Calculated properties

CoGeSe [P2_1/c], (1 0 0) slab, no spin; r2SCAN+rVV10; ionization potential 5.22 eV
Sc2Hf5Tl2Al2C4 [P-3m1]; r2SCAN+rVV10; net moment 0.00 μB per atom
ordered Ba0.5Sr0.5ZrO3 [Pmc2_1]; DFT-r2SCAN; density 5.80 g/cm³; energy above competing phases 12 meV/atom; cohesive energy 6.81 eV/atom
Cs4BaCaH8 [P4/nmm]; DFT-r2SCAN; volume 25.0 Å³ per atom
beryllium selenide (BeSe) [C2/m]; r2SCANh; volume 19.5 Å³ per atom
nickel platinum iridium oxide (Ni2PtIrO8) [Cmm2], (0 1 0) slab; DFT-r2SCAN; work function 6.86 eV
Ga6Te5Se [Cmc2_1]; the study of doping limits (r2SCAN+rVV10, against HSE06's band edges); p-type doping limit above the valence-band top -1.05 eV
yttrium platinum arsenide (YPtAs) [P-6m2]; DFT-r2SCAN; net moment 0.00 μB per atom